First-principles data

indium gallium oxide (amorphous, 1 In per 5 Ga), Ga atom (bonded to 4 O at 1.82 to 1.94 Å), defect-free quenched configuration #8 by r²SCAN with semicore states (remark: such values missed their lab check; a learned potential made the glass) -> C_Q(⁷¹Ga) 16.2 MHz